Calculated properties

PuNi3-type YIr3, geometry optimized at the r²SCAN level by LAK → product ρλ of resistivity and mean free path (constant mean free path, along a) 16.5 ×10⁻¹⁶ Ω m², product ρλ of resistivity and mean free path (constant mean free path, along c) 13.4 ×10⁻¹⁶ Ω m², product ρλ of resistivity and mean free path (constant mean free path, from the conductivity's mean over directions) 15.3 ×10⁻¹⁶ Ω m²
cubic YMgCu4 (space group #216), geometry optimized at the r²SCAN level by r2SCAN with spin–orbit coupling → product ρλ of resistivity and mean free path (constant mean free path) 13.2 ×10⁻¹⁶ Ω m²
cubic ScAu2In (space group #225), geometry optimized at the r²SCAN level by r2SCAN with spin–orbit coupling → product ρλ of resistivity and mean free path (constant mean free path) 11.6 ×10⁻¹⁶ Ω m²
cubic Mg3Pt2Al (space group #227), geometry optimized at the r²SCAN level by r2SCAN with spin–orbit coupling → product ρλ of resistivity and mean free path (constant mean free path) 19.4 ×10⁻¹⁶ Ω m²
CoPtO2 (space group R-3m), r2SCAN structure by HSE06 → product ρλ of resistivity and mean free path (constant mean free path, along a) 15.2 ×10⁻¹⁶ Ω m², product ρλ of resistivity and mean free path (constant mean free path, along c) 12800 ×10⁻¹⁶ Ω m², product ρλ of resistivity and mean free path (constant mean free path, from the conductivity's mean over directions) 22.8 ×10⁻¹⁶ Ω m²
tetragonal TlTe (thallium monotelluride) (space group #140), geometry optimized at the r²SCAN level by HSE06 (remark: without dispersion, so weakly bound layers or chains may lie too far apart) → product ρλ of resistivity and mean free path (constant mean free path, along a) 138 ×10⁻¹⁶ Ω m², product ρλ of resistivity and mean free path (constant mean free path, along c) 25.7 ×10⁻¹⁶ Ω m², product ρλ of resistivity and mean free path (constant mean free path, from the conductivity's mean over directions) 56.2 ×10⁻¹⁶ Ω m²
B20 RhSi (space group P213) by PBEsol (remark: not checked against measurements) → product ρλ of resistivity and mean free path (constant mean free path) 74.9 ×10⁻¹⁶ Ω m²
orthorhombic Lu3Ge4 (space group #63), r²SCAN geometry, a < b < c setting by LAK → product ρλ of resistivity and mean free path (constant mean free path, along a) 22.0 ×10⁻¹⁶ Ω m², product ρλ of resistivity and mean free path (constant mean free path, along b) 35.2 ×10⁻¹⁶ Ω m², product ρλ of resistivity and mean free path (constant mean free path, along c) 25.5 ×10⁻¹⁶ Ω m², product ρλ of resistivity and mean free path (constant mean free path, from the conductivity's mean over directions) 26.5 ×10⁻¹⁶ Ω m²
L12 TaRh3 (space group Pm-3m), r2SCAN structure by r2SCAN with spin–orbit coupling → product ρλ of resistivity and mean free path (constant mean free path) 10.1 ×10⁻¹⁶ Ω m²
tetragonal K2Mg5Sn3 (space group #139), geometry optimized at the r²SCAN level by r2SCAN → product ρλ of resistivity and mean free path (constant mean free path, along a) 48.3 ×10⁻¹⁶ Ω m², product ρλ of resistivity and mean free path (constant mean free path, along c) 555 ×10⁻¹⁶ Ω m², product ρλ of resistivity and mean free path (constant mean free path, from the conductivity's mean over directions) 69.4 ×10⁻¹⁶ Ω m²
AuBe5-type LuCu5, geometry optimized at the r²SCAN level by r2SCAN → product ρλ of resistivity and mean free path (constant mean free path) 13.3 ×10⁻¹⁶ Ω m²
orthorhombic ZrSi2 (zirconium disilicide) (space group #63) by RPBE (remark: not checked against measurements) → product ρλ of resistivity and mean free path (constant mean free path, along a) 21.9 ×10⁻¹⁶ Ω m², product ρλ of resistivity and mean free path (constant mean free path, along b) 41.5 ×10⁻¹⁶ Ω m², product ρλ of resistivity and mean free path (constant mean free path, along c) 18.2 ×10⁻¹⁶ Ω m², product ρλ of resistivity and mean free path (constant mean free path, averaged over directions) 24.0 ×10⁻¹⁶ Ω m²
cubic Ta3Sb (space group #223), geometry optimized at the r²SCAN level by LAK → product ρλ of resistivity and mean free path (constant mean free path) 30.6 ×10⁻¹⁶ Ω m²
tetragonal Nb3Be2 (space group #127), geometry optimized at the r²SCAN level by r2SCAN with spin–orbit coupling → product ρλ of resistivity and mean free path (constant mean free path, along a) 10.9 ×10⁻¹⁶ Ω m², product ρλ of resistivity and mean free path (constant mean free path, along c) 7.51 ×10⁻¹⁶ Ω m², product ρλ of resistivity and mean free path (constant mean free path, from the conductivity's mean over directions) 9.49 ×10⁻¹⁶ Ω m²
Sr2Cu6P5 (space group I4/mmm), r2SCAN structure by LAK → product ρλ of resistivity and mean free path (constant mean free path, along a) 30.5 ×10⁻¹⁶ Ω m², product ρλ of resistivity and mean free path (constant mean free path, along c) 42.9 ×10⁻¹⁶ Ω m², product ρλ of resistivity and mean free path (constant mean free path, from the conductivity's mean over directions) 33.7 ×10⁻¹⁶ Ω m²
Hf3Au2Al (space group Fd-3m), r2SCAN structure by r2SCAN → product ρλ of resistivity and mean free path (constant mean free path) 30.4 ×10⁻¹⁶ Ω m²
SrSn4 (space group Cmcm), r2SCAN structure, axes a < c < b by PBEsol → product ρλ of resistivity and mean free path (constant mean free path, along a) 11.0 ×10⁻¹⁶ Ω m², product ρλ of resistivity and mean free path (constant mean free path, along b) 16.4 ×10⁻¹⁶ Ω m², product ρλ of resistivity and mean free path (constant mean free path, along c) 16.5 ×10⁻¹⁶ Ω m², product ρλ of resistivity and mean free path (constant mean free path, from the conductivity's mean over directions) 14.1 ×10⁻¹⁶ Ω m²
rhombohedral Nb2Be17 (space group #166), geometry optimized at the r²SCAN level by PBEsol → product ρλ of resistivity and mean free path (constant mean free path, along a) 15.8 ×10⁻¹⁶ Ω m², product ρλ of resistivity and mean free path (constant mean free path, along c) 14.1 ×10⁻¹⁶ Ω m², product ρλ of resistivity and mean free path (constant mean free path, from the conductivity's mean over directions) 15.2 ×10⁻¹⁶ Ω m²
hexagonal Zr5ZnSn3 (space group #193), geometry optimized at the r²SCAN level by LAK → product ρλ of resistivity and mean free path (constant mean free path, along a) 39.5 ×10⁻¹⁶ Ω m², product ρλ of resistivity and mean free path (constant mean free path, along c) 11.3 ×10⁻¹⁶ Ω m², product ρλ of resistivity and mean free path (constant mean free path, from the conductivity's mean over directions) 21.6 ×10⁻¹⁶ Ω m²
rhombohedral SrNi12B6 (space group #166), geometry optimized at the r²SCAN level by HSE06 → product ρλ of resistivity and mean free path (constant mean free path, along a) 15.2 ×10⁻¹⁶ Ω m², product ρλ of resistivity and mean free path (constant mean free path, along c) 15.6 ×10⁻¹⁶ Ω m², product ρλ of resistivity and mean free path (constant mean free path, from the conductivity's mean over directions) 15.4 ×10⁻¹⁶ Ω m²
orthorhombic ZrGa2 (space group #65), r2SCAN cell and atomic positions, with b > c > a by PBEsol → product ρλ of resistivity and mean free path (constant mean free path, along a) 14.3 ×10⁻¹⁶ Ω m², product ρλ of resistivity and mean free path (constant mean free path, along b) 17.5 ×10⁻¹⁶ Ω m², product ρλ of resistivity and mean free path (constant mean free path, along c) 26.7 ×10⁻¹⁶ Ω m², product ρλ of resistivity and mean free path (constant mean free path, from the conductivity's mean over directions) 18.2 ×10⁻¹⁶ Ω m²
ζ′-Au5Sn, geometry optimized at the r²SCAN level by HSE06 → product ρλ of resistivity and mean free path (constant mean free path, along a) 11.3 ×10⁻¹⁶ Ω m², product ρλ of resistivity and mean free path (constant mean free path, along c) 15.5 ×10⁻¹⁶ Ω m², product ρλ of resistivity and mean free path (constant mean free path, from the conductivity's mean over directions) 12.4 ×10⁻¹⁶ Ω m²
cubic PdHg (space group #198), geometry optimized at the r²SCAN level by LAK → product ρλ of resistivity and mean free path (constant mean free path) 13.3 ×10⁻¹⁶ Ω m²
rhombohedral Mg2Ni3P (space group #166), geometry optimized at the r²SCAN level by PBEsol → product ρλ of resistivity and mean free path (constant mean free path, along a) 16.2 ×10⁻¹⁶ Ω m², product ρλ of resistivity and mean free path (constant mean free path, along c) 5.96 ×10⁻¹⁶ Ω m², product ρλ of resistivity and mean free path (constant mean free path, from the conductivity's mean over directions) 10.3 ×10⁻¹⁶ Ω m²
L12 scandium trialuminide, geometry optimized at the r²SCAN level by LAK → product ρλ of resistivity and mean free path (constant mean free path) 13.2 ×10⁻¹⁶ Ω m²
HfNiAl (space group P-62m), r2SCAN structure by LAK → product ρλ of resistivity and mean free path (constant mean free path, along a) 103 ×10⁻¹⁶ Ω m², product ρλ of resistivity and mean free path (constant mean free path, along c) 8.75 ×10⁻¹⁶ Ω m², product ρλ of resistivity and mean free path (constant mean free path, from the conductivity's mean over directions) 22.4 ×10⁻¹⁶ Ω m²
monoclinic Nb2Se3 (space group #11), r²SCAN meta-GGA geometry, axes labelled c, a, b from longest to shortest by r2SCAN → product ρλ of resistivity and mean free path (constant mean free path, from the conductivity's mean over directions) 44.7 ×10⁻¹⁶ Ω m²
orthorhombic TiPtSi (space group #62), r²SCAN meta-GGA geometry, axes labelled c, a, b from longest to shortest by r2SCAN → product ρλ of resistivity and mean free path (constant mean free path, along a) 131 ×10⁻¹⁶ Ω m², product ρλ of resistivity and mean free path (constant mean free path, along b) 77.8 ×10⁻¹⁶ Ω m², product ρλ of resistivity and mean free path (constant mean free path, along c) 93.1 ×10⁻¹⁶ Ω m², product ρλ of resistivity and mean free path (constant mean free path, from the conductivity's mean over directions) 96.1 ×10⁻¹⁶ Ω m²
Lu3TlC (space group Pm-3m), r2SCAN structure by r2SCAN with spin–orbit coupling (remark: its Fermi surface is small, so slight doping could change this greatly) → product ρλ of resistivity and mean free path (constant mean free path) 350 ×10⁻¹⁶ Ω m²
tetragonal CaNi2P2 (space group #139) by RPBE (remark: not checked against measurements) → product ρλ of resistivity and mean free path (constant mean free path, along a) 14.2 ×10⁻¹⁶ Ω m², product ρλ of resistivity and mean free path (constant mean free path, along c) 10.3 ×10⁻¹⁶ Ω m², product ρλ of resistivity and mean free path (constant mean free path, averaged over directions) 12.6 ×10⁻¹⁶ Ω m²
BaCd (space group Pm-3m), r2SCAN structure by LAK → product ρλ of resistivity and mean free path (constant mean free path) 15.8 ×10⁻¹⁶ Ω m²
orthorhombic NbNiB2 (space group #62), r²SCAN meta-GGA geometry, axes labelled c, a, b from longest to shortest by HSE06 → product ρλ of resistivity and mean free path (constant mean free path, along a) 16.0 ×10⁻¹⁶ Ω m², product ρλ of resistivity and mean free path (constant mean free path, along b) 21.3 ×10⁻¹⁶ Ω m², product ρλ of resistivity and mean free path (constant mean free path, along c) 52.4 ×10⁻¹⁶ Ω m², product ρλ of resistivity and mean free path (constant mean free path, from the conductivity's mean over directions) 23.3 ×10⁻¹⁶ Ω m²